Compound; System; Functional; Remark; Migration energy Em (deepest site to the peak of the lowest-barrier path across the glass) [eV]
non-crystalline LaAlO₃; one Kr atom, at one cell's bottleneck, in a ring of 5 Al and 5 O atoms, centred 1.62 Å from the nearest atom of the undisturbed glass, closest contact Kr to O 2.56 Å; rev-vdW-DF2 on r2SCAN+rVV10 geometries; "not checked against measurements; a learned potential made the glass; bonds of the glass change; a lower path may be missing; the energy may include a settling of the glass"; 3.33